Calculated properties

1. K2ThBr4Cl2 (space group C2/m): r2SCAN+rVV10 hole effective mass along the b axis 1.1 m_e, hole effective mass along c 2.1 m_e
2. La3Cr4AmO12 (space group Pm): r2SCAN+U hole effective mass along the b axis 13 m_e, effective mass of holes at an angle of 9° to [10−1] 32 m_e
3. Bi6TeO12 (space group R-3): r2SCAN effective mass of holes in the a–b plane 2.3 m_e, hole effective mass along c 1.3 m_e
4. Tl2HgUBr8 (space group P2/m): r2SCAN+U hole effective mass along the b axis 1.7 m_e, effective hole mass along a direction tilted 8° from the normal to the a–b plane 2.1 m_e, effective mass of holes at 8° to the a-axis 3.9 m_e